Simulation summary

We ran hybrid DFT (HSE06) on Ta incorporated on the Hf sublattice (TaHf) in HfO2 (hafnium oxide) [Pca2_1, orthorhombic] (charge 0, spin 1/2, about C1 symmetry, nucleus: O with 1 Ta at 2.13 Å and 3 Hf at 2.13 to 2.23 Å, 2.13 Å from the atom with the most spin) (remark: the electron may be partly the host's own) and found that its principal ¹⁷O hyperfine value (smallest in size) is 4.67 MHz, its principal ¹⁷O hyperfine value (middle in size) is 6.42 MHz, its principal ¹⁷O hyperfine value (largest in size) is -8.08 MHz and its core-polarization part of the isotropic ¹⁷O hyperfine coupling is 1.90 MHz.
When a pair made of Hf incorporated on the Al sublattice and Zr incorporated on the Al sublattice (HfAl–ZrAl) in sapphire (alumina) (charge +1, spin 1/2, about C3 symmetry, nucleus: O with 2 Al at 1.86 to 1.87 Å, 1 Hf at 2.13 Å and 1 Zr at 2.18 Å, 2.18 Å from the atom with the most spin, mean of 3 alike) is calculated with hybrid DFT (HSE06), the principal ¹⁷O hyperfine value (smallest in size) is -3.00 MHz, the principal ¹⁷O hyperfine value (middle in size) is -3.49 MHz, the principal ¹⁷O hyperfine value (largest in size) is -18.8 MHz and the core-polarization part of the isotropic ¹⁷O hyperfine coupling is 2.89 MHz.
When a pair made of Fe incorporated on the Ga sublattice and Li incorporated on the Ga sublattice (FeGa–LiGa) in β-gallium oxide [C2/m, monoclinic] (charge +1, spin 3, on the Ga site with 4 O at a mean 1.84 Å and the Ga site with 6 O at a mean 2.00 Å, about C1 symmetry, nucleus: O with 2 Ga at 1.90 to 2.02 Å and 1 Li at 1.95 Å, 4.61 Å from the atom with the most spin) is calculated with hybrid DFT (HSE06), the principal ¹⁷O hyperfine value (smallest in size) is 11.1 MHz, the principal ¹⁷O hyperfine value (middle in size) is 11.4 MHz, the principal ¹⁷O hyperfine value (largest in size) is -52.2 MHz and the core-polarization part of the isotropic ¹⁷O hyperfine coupling is 18.1 MHz.
We ran hybrid DFT (HSE06) on a pair made of Al incorporated on the Zr sublattice and Cl incorporated on the O sublattice (AlZr–ClO) in monoclinic zirconia (charge +1, spin 1/2, on the O site with 3 Zr at a mean 2.09 Å, about C1 symmetry, nucleus: O with 3 Zr at 2.17 to 2.24 Å, with the most spin) (remark: this charge is never the stable one) and found that its principal ¹⁷O hyperfine value (smallest in size) is 70.1 MHz, its principal ¹⁷O hyperfine value (middle in size) is 71.2 MHz, its principal ¹⁷O hyperfine value (largest in size) is -294 MHz and its core-polarization part of the isotropic ¹⁷O hyperfine coupling is 104 MHz.
We ran hybrid DFT (HSE06) on a pair made of Sr incorporated on the Hf sublattice and Y incorporated on the Hf sublattice (SrHf–YHf) in ordered Hf0.5Zr0.5O2 [Pc, monoclinic] (polar orthorhombic phase, Hf and Zr in alternate (001) planes, charge 0, spin 1/2, about C1 symmetry, nucleus: O with 2 Zr at 2.07 to 2.08 Å, 1 Y at 2.25 Å and 1 Sr at 2.86 Å, 2.63 Å from the atom with the most spin) (remark: a lower, rearranged state exists) and found that its principal ¹⁷O hyperfine value (smallest in size) is -2.08 MHz, its principal ¹⁷O hyperfine value (middle in size) is -2.30 MHz, its principal ¹⁷O hyperfine value (largest in size) is -28.8 MHz and its core-polarization part of the isotropic ¹⁷O hyperfine coupling is 7.39 MHz.